Calculated properties

The (010) face of Cd2OS (Cm, No. 8) (5.8 Å thick) was studied in r2SCAN+D3(BJ), where its theoretical minimum direct energy gap equals 1.550 eV.
Within PBEsol, InGa4AlAs6 (Pm, No. 6) is found to have a theoretical widest band gap in the vicinity of the Fermi level of 0.299 eV and a theoretical ε(lowest unoccupied) − ε(highest occupied) of 0.299 eV.
Within PBEsol, Pd6In5Sn3 (Cm, No. 8) is found to have a theoretical VBM–CBM gap of 0.00 eV.
The (010) face of Ca2Cu2Ga (C2/c, No. 15) (8.3 Å thick) was studied in HSE06 (remark: doubtful: it includes the strain energy of another functional's geometry), where its surface energy γ equals 0.86 J/m2.
Within PBEsol, Eu substituting for Ba (site 2 of 2) in 6H-BaFeO3 (P63/mmc) (1 in 6) is found to have an a of 5.539 angstrom, a c-axis lattice parameter of 13.50 angstrom, an average nearest-neighbor distance at the 12-coordinate dopant site of 2.748 angstrom and a ΔV_atom/V_atom of -1.740 %.
K4CuAgSb2 (C2/m, No. 12) was studied in LDA, where its mean atomic volume equals 29.8 Å3/atom.
LaLiIn5 (P4/mmm, No. 123) was studied in HSE12s, where its density of states within about 0.4 eV of the Fermi energy equals 0.359 states/eV per atom.
Within r²SCAN, the Cd_{In} defect (4-fold site) in MgZnIn4O8 (R3m, No. 160) (12.5% Cd substitution) is found to have an a of 6.360 angstrom, a c-axis lattice parameter of 15.24 angstrom, an average nearest-neighbor distance at the 4-coordinate dopant site of 2.156 angstrom and a ΔV_atom/V_atom of 0.871 %.